Relaxed structures from a DFT study of Si on Ga's site at the Sb core of the 30° Shockley partial in GaSb (F-43m)

They can include metastable forms and reference structures, such as a clean host or a free molecule. Learned potentials proposed many of the starting structures, and made any amorphous part.

The defect in the dipole's cell (Ga287Sb288Si, net moment 0.6 μB), relaxed in r2SCAN:
576
Lattice="23.1983 -21.2788 1.0439 21.9976 21.2788 -0.9209 0 0 17.3492" pbc="T T T"
Sb 13.519 10.18 -0.39
Ga 31.1 11.048 -0.316
Sb 18.605 6.634 -0.194
Sb 26.136 6.63 -0.164
Ga 21.115 7.51 -0.16
Ga 28.633 7.51 -0.223
Sb 21.087 10.166 -0.174
Sb 28.602 10.17 -0.228
Ga 23.592 11.046 -0.17
Ga 16.043 11.055 -0.247
Sb 16.073 13.719 -0.219
Ga 26.092 14.592 -0.164
Sb 23.715 3.088 -0.075
Ga 18.673 3.979 -0.117
Ga 26.208 3.975 -0.105
Sb 23.595 13.702 -0.132
Ga 18.595 14.598 -0.143
Sb 26.113 17.245 -0.083
Sb 18.658 17.256 -0.053
Ga 21.178 18.156 -0.025
Ga 16.463 0.442 0.066
Ga 23.835 0.434 0.054
Sb 14.015 -0.494 0.163
Ga 14.066 -3.156 0.311
Ga 29.068 -3.098 0.262
Sb 34.229 -3.877 0.431
Si 11.604 -6.794 0.507
Ga 34.212 -6.563 0.534
Sb 11.614 -4.218 0.516
Sb 9.109 -7.574 0.634
Ga 6.595 -3.124 0.776
Ga 36.773 -3.038 0.932
Sb 6.647 -0.453 0.935
Ga 4.208 0.482 1.045
Sb 44.594 -0.458 1.18
Ga 42.119 0.447 1.245
Sb 4.562 3.12 1.294
Sb 36.936 -0.391 1.406
Ga 7.12 3.978 1.36
Sb 7.181 6.642 1.471
Ga 37.315 4.053 1.621
Sb 37.355 6.694 1.659
Ga 9.717 7.499 1.686
Sb 12.363 3.036 1.834
Sb 34.831 3.218 1.824
Ga 32.36 7.549 1.798
Sb 32.337 10.191 1.834
Ga 12.257 11.098 1.752
Sb 14.811 6.632 1.864
Sb 29.885 6.632 1.936
Sb 17.313 10.176 1.935
Sb 10.376 -0.691 2.013
Ga 14.867 3.972 1.961
Ga 29.948 3.975 2.003
Sb 22.376 6.626 2.017
Ga 17.329 7.516 1.96
Ga 24.877 7.504 2.006
Sb 24.845 10.158 1.994
Ga 27.343 11.035 1.952
Ga 19.827 11.054 1.992
Sb 19.843 13.712 2.029
Sb 27.345 13.686 1.974
Ga 22.352 14.598 2.048
Sb 32.52 -0.438 2.127
Sb 19.947 3.093 2.074
Sb 27.464 3.086 2.066
Ga 22.448 3.972 2.082
Sb 22.399 17.254 2.137
Ga 24.902 18.155 2.116
Sb 25.134 -0.455 2.212
Ga 20.104 0.446 2.247
Ga 27.626 0.432 2.166
Ga 22.761 -17.266 2.342
Sb 17.616 -0.445 2.296
Ga 12.742 0.435 2.28
Sb 20.259 -18.167 2.379
Sb 22.832 -14.611 2.425
Ga 25.343 -13.726 2.435
Ga 22.835 -6.64 2.439
Sb 22.774 -3.987 2.371
Ga 17.768 -3.094 2.399
Ga 25.277 -3.107 2.374
Ga 17.85 -13.712 2.493
Sb 17.858 -11.062 2.523
Sb 25.369 -11.069 2.468
Ga 20.356 -10.177 2.47
Ga 27.885 -10.19 2.514
Sb 20.332 -7.524 2.457
Sb 27.878 -7.53 2.49
Ga 15.329 -6.644 2.518
Sb 15.283 -3.999 2.497
Sb 30.354 -3.981 2.474
Ga 32.863 -3.055 2.529
Ga 12.837 -10.236 2.637
Ga 30.394 -6.64 2.572
Sb 32.943 -11.099 2.678
Sb 12.822 -7.566 2.666
Sb 35.479 -7.501 2.737
Ga 10.318 -3.27 2.652
Ga 34.81 0.704 2.659
Ga 7.837 -6.697 2.849
Sb 7.824 -4.063 2.895
Ga 38.011 -6.653 2.982
Ga 8.108 0.443 2.997
Sb 38.066 -3.991 3.073
Ga 40.612 -3.125 3.17
Sb 3.046 -0.458 3.219
Ga 0.572 0.457 3.284
Sb 40.888 -0.47 3.399
Ga 38.422 0.394 3.503
Sb 8.431 3.062 3.515
Sb 38.536 3.087 3.733
Ga 36.105 7.571 3.839
Ga 10.997 3.881 3.928
Sb 10.995 6.572 3.887
Sb 13.519 10.18 3.949
Ga 33.625 4.167 3.984
Sb 33.589 6.776 3.981
Ga 13.514 7.5 4.007
Ga 31.088 11.046 4.029
Sb 18.6 6.631 4.145
Ga 28.633 7.512 4.112
Sb 28.595 10.164 4.11
Ga 16.04 11.062 4.092
Sb 16.062 13.728 4.123
Sb 16.155 3.093 4.173
Sb 31.209 3.09 4.155
Ga 18.67 3.976 4.224
Ga 26.206 3.967 4.231
Sb 26.14 6.623 4.171
Ga 21.111 7.51 4.178
Sb 21.089 10.167 4.161
Ga 23.596 11.05 4.167
Sb 23.612 13.708 4.199
Ga 18.585 14.599 4.201
Ga 26.117 14.597 4.168
Ga 31.277 0.407 4.306
Sb 23.716 3.086 4.26
Sb 18.638 17.257 4.299
Sb 26.151 17.255 4.251
Ga 21.155 18.154 4.32
Sb 28.807 -0.457 4.39
Sb 21.398 -0.45 4.4
Ga 23.884 0.436 4.375
Ga 16.301 0.451 4.437
Sb 23.993 -18.16 4.503
Ga 26.514 -17.262 4.516
Ga 21.515 -3.101 4.531
Ga 19.018 -17.272 4.567
Sb 19.082 -14.615 4.643
Sb 26.593 -14.607 4.607
Ga 21.582 -13.725 4.603
Sb 21.599 -11.067 4.636
Ga 24.107 -10.184 4.633
Sb 24.089 -7.529 4.617
Ga 26.601 -6.652 4.644
Ga 19.068 -6.64 4.62
Sb 19.022 -3.989 4.565
Sb 26.545 -3.997 4.566
Ga 29.052 -3.102 4.607
Sb 13.801 -0.473 4.559
Ga 29.119 -13.73 4.673
Sb 29.158 -11.065 4.696
Ga 16.606 -10.181 4.698
Sb 16.567 -7.534 4.687
Ga 14.019 -3.115 4.663
Sb 14.113 -11.066 4.787
Ga 31.684 -10.18 4.821
Sb 31.699 -7.503 4.765
Sb 34.248 -3.88 4.765
Ga 11.524 -6.632 4.858
Ga 34.22 -6.565 4.868
Sb 11.531 -3.972 4.88
Sb 9.068 -7.584 4.99
Ga 6.655 -3.135 5.118
Ga 36.816 -3.081 5.248
Sb 6.911 -0.475 5.215
Ga 34.899 0.698 5.172
Ga 4.41 0.456 5.336
Sb 44.507 -0.457 5.552
Ga 42.029 0.45 5.633
Sb 4.588 3.111 5.621
Sb 37.183 -0.461 5.689
Ga 7.132 3.976 5.68
Sb 7.191 6.641 5.795
Ga 37.339 4.067 5.913
Sb 37.358 6.708 5.986
Ga 9.724 7.499 6.017
Sb 34.874 3.198 6.073
Ga 12.257 11.099 6.089
Sb 12.325 3.028 6.191
Sb 14.8 6.622 6.208
Ga 32.35 7.569 6.183
Sb 32.338 10.206 6.189
Ga 14.848 3.956 6.307
Ga 29.938 3.98 6.302
Sb 29.878 6.636 6.275
Ga 17.321 7.509 6.298
Ga 24.877 7.501 6.339
Sb 17.311 10.171 6.269
Sb 24.84 10.154 6.331
Ga 19.828 11.049 6.327
Ga 27.336 11.031 6.292
Sb 27.323 13.68 6.33
Sb 32.746 -0.38 6.407
Sb 19.952 3.093 6.409
Sb 27.456 3.086 6.407
Ga 22.451 3.972 6.419
Sb 22.377 6.625 6.352
Sb 19.85 13.707 6.36
Ga 22.359 14.597 6.377
Ga 24.913 18.16 6.439
Ga 20.129 0.445 6.543
Ga 27.576 0.432 6.55
Sb 22.409 17.254 6.462
Sb 17.649 -0.451 6.566
Sb 25.098 -0.459 6.578
Sb 20.242 -18.164 6.722
Ga 22.75 -17.264 6.684
Sb 22.768 -3.99 6.714
Ga 17.763 -3.101 6.724
Ga 25.27 -3.11 6.715
Sb 22.824 -14.608 6.765
Ga 17.853 -13.704 6.825
Ga 25.336 -13.718 6.775
Sb 25.369 -11.061 6.805
Ga 20.351 -10.174 6.809
Sb 20.317 -7.522 6.795
Sb 27.887 -7.52 6.826
Ga 22.823 -6.642 6.778
Sb 15.283 -4.01 6.812
Sb 30.378 -3.958 6.805
Ga 12.575 0.432 6.779
Sb 17.852 -11.054 6.86
Ga 27.888 -10.181 6.853
Ga 15.321 -6.659 6.866
Ga 30.407 -6.623 6.905
Ga 32.892 -3.016 6.851
Sb 32.945 -11.1 7.015
Ga 12.844 -10.222 6.964
Sb 12.841 -7.583 6.954
Sb 35.474 -7.5 7.079
Ga 7.811 -6.721 7.181
Ga 10.299 -3.248 7.156
Ga 38.004 -6.649 7.334
Sb 7.814 -4.084 7.265
Sb 38.046 -3.985 7.44
Ga 40.586 -3.112 7.521
Sb 3.103 -0.45 7.479
Ga 7.933 0.483 7.502
Ga 0.626 0.458 7.561
Sb 10.29 -0.658 7.759
Sb 40.763 -0.448 7.796
Ga 38.277 0.49 7.942
Sb 8.389 3.092 7.872
Sb 38.505 3.152 8.083
Sb 10.985 6.582 8.23
Ga 36.105 7.567 8.181
Ga 10.974 3.896 8.279
Ga 33.64 4.004 8.295
Sb 33.624 6.663 8.303
Ga 13.509 7.505 8.346
Sb 13.52 10.182 8.285
Sb 28.59 10.151 8.447
Ga 16.045 11.056 8.428
Ga 31.069 11.063 8.362
Sb 16.174 3.091 8.508
Sb 31.174 3.118 8.481
Sb 18.607 6.639 8.481
Sb 26.128 6.621 8.511
Ga 21.116 7.513 8.515
Ga 28.622 7.499 8.452
Sb 21.087 10.168 8.5
Ga 23.592 11.047 8.505
Sb 16.076 13.72 8.455
Sb 23.592 13.703 8.542
Ga 18.599 14.598 8.532
Ga 26.088 14.591 8.511
Ga 31.406 0.475 8.551
Sb 23.711 3.083 8.6
Ga 18.676 3.985 8.557
Ga 26.203 3.968 8.57
Sb 26.117 17.245 8.592
Sb 18.658 17.257 8.621
Ga 21.178 18.155 8.65
Sb 28.914 -0.449 8.687
Ga 23.833 0.431 8.728
Ga 16.465 0.455 8.74
Sb 24.004 -18.16 8.831
Ga 26.524 -17.263 8.841
Sb 14.022 -0.478 8.837
Sb 21.343 -0.45 8.751
Ga 19.013 -17.266 8.913
Sb 26.598 -14.608 8.934
Ga 21.577 -13.722 8.943
Sb 19.007 -3.987 8.904
Sb 26.555 -3.989 8.9
Ga 21.501 -3.101 8.87
Ga 29.067 -3.099 8.937
Sb 19.075 -14.608 8.983
Ga 29.126 -13.738 9.003
Sb 21.599 -11.065 8.973
Sb 29.159 -11.071 9.03
Ga 16.593 -10.184 9.039
Ga 24.107 -10.181 8.972
Sb 16.566 -7.534 9.035
Sb 24.09 -7.525 8.953
Ga 19.061 -6.64 8.967
Ga 26.604 -6.646 8.979
Ga 14.04 -3.136 8.988
Sb 14.095 -11.062 9.133
Sb 31.693 -7.503 9.103
Sb 34.229 -3.877 9.106
Ga 31.682 -10.181 9.156
Ga 11.604 -6.819 9.18
Ga 34.212 -6.563 9.208
Sb 11.631 -4.208 9.19
Sb 9.079 -7.585 9.315
Ga 6.602 -3.126 9.451
Ga 36.773 -3.037 9.606
Sb 6.646 -0.452 9.61
Ga 4.209 0.482 9.72
Sb 44.595 -0.458 9.854
Ga 42.119 0.447 9.919
Sb 4.559 3.121 9.968
Ga 7.114 3.988 10.036
Sb 36.936 -0.39 10.08
Sb 7.179 6.649 10.146
Ga 37.312 4.062 10.298
Sb 37.348 6.705 10.337
Ga 9.717 7.502 10.362
Ga 12.257 11.099 10.427
Sb 12.364 3.046 10.511
Sb 34.83 3.218 10.498
Sb 14.813 6.637 10.54
Ga 32.357 7.557 10.47
Sb 32.34 10.197 10.497
Ga 14.868 3.978 10.636
Sb 29.885 6.63 10.609
Ga 17.33 7.519 10.635
Sb 17.314 10.178 10.61
Ga 27.337 11.035 10.623
Sb 10.366 -0.665 10.685
Sb 19.946 3.093 10.748
Sb 27.463 3.085 10.74
Ga 29.947 3.974 10.677
Sb 22.374 6.625 10.692
Ga 24.875 7.503 10.681
Sb 24.841 10.156 10.669
Ga 19.829 11.055 10.667
Sb 19.846 13.713 10.706
Sb 27.329 13.686 10.657
Ga 22.356 14.598 10.726
Sb 32.52 -0.437 10.801
Ga 27.625 0.431 10.841
Ga 22.447 3.971 10.757
Sb 22.4 17.255 10.812
Ga 24.903 18.154 10.787
Sb 25.133 -0.456 10.886
Ga 20.103 0.446 10.921
Ga 22.761 -17.266 11.016
Sb 22.772 -3.988 11.045
Ga 25.276 -3.108 11.049
Sb 17.616 -0.446 10.968
Ga 12.738 0.445 10.95
Sb 20.258 -18.166 11.052
Sb 22.831 -14.61 11.098
Ga 25.342 -13.726 11.109
Sb 25.368 -11.068 11.141
Ga 20.35 -10.175 11.146
Sb 20.321 -7.523 11.134
Ga 22.827 -6.641 11.115
Sb 30.354 -3.98 11.148
Ga 17.759 -3.097 11.072
Ga 17.845 -13.707 11.169
Sb 17.851 -11.057 11.196
Ga 27.885 -10.19 11.188
Sb 27.877 -7.531 11.163
Ga 15.315 -6.656 11.215
Ga 30.393 -6.64 11.246
Sb 15.278 -4.006 11.16
Ga 32.863 -3.055 11.203
Ga 12.844 -10.221 11.335
Ga 10.329 -3.253 11.287
Ga 34.81 0.704 11.332
Sb 32.943 -11.097 11.353
Sb 12.837 -7.579 11.379
Sb 35.48 -7.5 11.412
Ga 7.817 -6.71 11.492
Sb 7.839 -4.071 11.561
Ga 38.013 -6.652 11.656
Sb 38.067 -3.991 11.747
Ga 8.105 0.459 11.667
Ga 40.613 -3.125 11.844
Sb 3.048 -0.458 11.894
Ga 0.573 0.456 11.959
Sb 40.889 -0.47 12.073
Ga 38.422 0.394 12.176
Sb 8.426 3.073 12.189
Sb 38.537 3.086 12.404
Ga 36.104 7.569 12.529
Ga 10.994 3.884 12.604
Sb 10.994 6.574 12.562
Sb 13.519 10.181 12.624
Ga 33.625 4.166 12.658
Sb 33.588 6.774 12.651
Ga 13.514 7.502 12.682
Ga 31.087 11.044 12.687
Sb 16.155 3.094 12.848
Sb 31.208 3.089 12.829
Sb 18.6 6.631 12.82
Sb 26.14 6.622 12.845
Ga 28.632 7.511 12.783
Sb 21.089 10.167 12.837
Sb 28.594 10.163 12.78
Ga 16.041 11.063 12.767
Ga 23.595 11.05 12.842
Sb 16.063 13.729 12.798
Sb 23.715 3.086 12.934
Ga 18.669 3.976 12.898
Ga 26.206 3.967 12.905
Ga 21.111 7.51 12.854
Sb 23.614 13.708 12.882
Ga 18.586 14.599 12.877
Ga 26.119 14.597 12.85
Sb 26.152 17.255 12.924
Ga 23.883 0.435 13.049
Ga 31.277 0.406 12.981
Sb 18.639 17.257 12.973
Ga 21.156 18.154 12.995
Sb 21.397 -0.45 13.074
Sb 28.807 -0.457 13.064
Ga 16.301 0.451 13.106
Sb 23.992 -18.161 13.177
Ga 19.019 -17.273 13.241
Ga 26.514 -17.262 13.19
Sb 19.022 -3.99 13.237
Sb 26.545 -3.997 13.24
Ga 21.516 -3.101 13.205
Sb 13.801 -0.474 13.226
Sb 19.083 -14.615 13.315
Sb 26.593 -14.606 13.281
Ga 21.582 -13.725 13.277
Ga 29.119 -13.729 13.35
Sb 21.6 -11.068 13.309
Ga 24.107 -10.184 13.307
Sb 24.089 -7.529 13.29
Ga 26.601 -6.652 13.318
Ga 19.07 -6.641 13.309
Ga 14.019 -3.116 13.321
Ga 29.052 -3.102 13.281
Sb 29.157 -11.064 13.371
Ga 16.606 -10.182 13.378
Sb 16.569 -7.534 13.375
Sb 31.699 -7.502 13.439
Sb 34.248 -3.88 13.44
Sb 14.113 -11.068 13.479
Ga 31.683 -10.179 13.495
Ga 11.523 -6.634 13.52
Ga 34.22 -6.565 13.541
Sb 11.529 -3.973 13.53
Sb 9.067 -7.585 13.639
Ga 6.657 -3.136 13.769
Ga 34.899 0.697 13.846
Ga 36.816 -3.081 13.922
Sb 6.914 -0.476 13.883
Ga 4.412 0.456 14.011
Sb 44.508 -0.457 14.227
Ga 42.03 0.449 14.308
Sb 4.588 3.111 14.295
Sb 37.184 -0.462 14.363
Ga 7.131 3.975 14.357
Sb 7.191 6.64 14.473
Ga 37.342 4.058 14.589
Sb 34.874 3.196 14.747
Sb 37.365 6.696 14.664
Ga 9.723 7.499 14.693
Sb 32.334 10.196 14.85
Ga 12.256 11.099 14.764
Sb 12.324 3.021 14.864
Sb 14.799 6.619 14.882
Sb 29.877 6.635 14.948
Ga 32.351 7.557 14.855
Sb 17.31 10.169 14.944
Ga 14.845 3.952 14.982
Ga 29.937 3.979 14.977
Sb 22.379 6.626 15.027
Ga 17.32 7.508 14.973
Ga 24.88 7.502 15.014
Sb 24.843 10.156 15.006
Ga 19.827 11.048 15.003
Ga 27.34 11.03 14.962
Sb 19.848 13.706 15.036
Sb 27.341 13.679 15.013
Sb 32.747 -0.381 15.081
Sb 19.953 3.093 15.084
Sb 27.456 3.086 15.081
Ga 22.452 3.973 15.094
Ga 22.357 14.597 15.054
Sb 22.41 17.254 15.137
Ga 24.913 18.161 15.111
Sb 17.649 -0.451 15.238
Ga 20.13 0.446 15.217
Ga 27.576 0.432 15.225
Sb 25.099 -0.459 15.253
Sb 20.243 -18.165 15.396
Ga 22.751 -17.265 15.359
Sb 22.826 -14.609 15.439
Ga 25.337 -13.718 15.449
Sb 22.77 -3.989 15.388
Ga 17.772 -3.099 15.396
Ga 25.272 -3.109 15.39
Ga 12.576 0.422 15.446
Ga 17.857 -13.709 15.5
Sb 17.859 -11.059 15.533
Sb 25.37 -11.061 15.479
Ga 20.357 -10.176 15.485
Ga 27.889 -10.181 15.529
Sb 20.33 -7.524 15.472
Sb 27.888 -7.52 15.5
Ga 22.833 -6.642 15.454
Sb 15.287 -4.006 15.474
Sb 30.378 -3.958 15.479
Ga 32.893 -3.016 15.525
Ga 15.334 -6.648 15.561
Ga 30.408 -6.624 15.579
Sb 32.944 -11.1 15.69
Ga 12.836 -10.238 15.661
Sb 12.819 -7.572 15.664
Sb 35.473 -7.5 15.754
Ga 7.83 -6.709 15.822
Ga 10.286 -3.269 15.792
Sb 7.801 -4.079 15.933
Ga 38.003 -6.649 16.008
Sb 38.046 -3.985 16.115
Ga 40.587 -3.114 16.196
Sb 3.104 -0.45 16.153
Ga 0.627 0.458 16.236
Ga 7.939 0.466 16.173
Sb 10.3 -0.686 16.434
Sb 40.765 -0.45 16.47
Sb 8.394 3.079 16.544
Ga 38.278 0.484 16.616
Sb 38.508 3.144 16.758
Sb 10.985 6.578 16.904
Ga 36.11 7.549 16.855
Ga 10.975 3.891 16.952
Ga 33.641 4 16.97
Sb 33.625 6.658 16.978
Ga 13.508 7.503 17.02
Ga 31.406 0.474 17.225
Sb 16.169 3.08 17.182
Sb 31.174 3.117 17.155
Sb 21.346 -0.448 17.425
Sb 28.914 -0.449 17.361
Sb 24.005 -18.16 17.506
Ga 26.525 -17.264 17.516
Ga 21.506 -3.098 17.544
Ga 19.015 -17.269 17.587
Sb 26.599 -14.608 17.61
Ga 21.581 -13.724 17.618
Sb 21.605 -11.067 17.648
Ga 24.112 -10.182 17.646
Sb 24.098 -7.525 17.628
Ga 19.079 -6.636 17.641
Sb 19.011 -3.984 17.578
Sb 26.557 -3.988 17.575
Sb 19.079 -14.612 17.658
Ga 29.127 -13.739 17.68
Sb 29.159 -11.072 17.706
Ga 16.606 -10.193 17.714
Sb 16.584 -7.54 17.708
Ga 26.61 -6.645 17.653
Sb 14.108 -11.077 17.807
Ga 31.682 -10.181 17.831
Sb 31.693 -7.503 17.778
